Q: What does PBE give for MoNi4 [I4/m]?
A: The a-axis lattice constant is 5.731 angstrom, the c-axis length is 3.558 angstrom, the mass density is 9.397 g/cm^3, the average nearest-neighbor distance is 2.537 angstrom, the d_min(Ni–first shell) is 2.535 angstrom and the longest Ni–X distance (X = first-shell neighbor) is 2.567 angstrom.
Experimentally, MoNi4 (I4/m) has a = 5.73, c = 3.57 Å (D1a).